H-transfer step from adsorbed CH3NHCH2 to the Mo(110) surface, CH3NHCH2* → CH3NHCH* + H* | harmonic transition-state theory on rev-vdW-DF2 (remark: this method missed its lab check on barriers) | log10(k_f/s⁻¹) at 200 °C 8.7 | log10(k_f/s⁻¹) at 300 °C 9.5 | log10(k_f/s⁻¹) at 400 °C 10.0 | log10 of the reverse reaction rate per site in s⁻¹ at unit coverages and 300 °C 5.2